roterbärite (CuPdBiSe<sub>3</sub>), (001) surface plane, 20.0 Å thin film; DFT-HSE06; valence band maximum below the vacuum level: 5.55 eV
VMoS<sub>2</sub>TeSe (Pm); vdW-DF-cx; total magnetic moment per atom: 0.12 Bohr magnetons per atom
Mn<sub>3</sub>Pd<sub>4</sub>Zn (I4/mmm); DFT-r2SCAN; unit-cell parameter a: 4.088 Å; c lattice constant: 14.01 Å
Sc5CN4 (I4/m), (001) surface, 4.5 Å film; DFT-HSE06; workfunction: 4.18 eV